DFT results

[r²SCAN] In3Al3N5P (space group P3m1), +1.6% biaxial strain in the (0001) plane (remark: doubtful): strain energy per atom = 4.602 meV per atom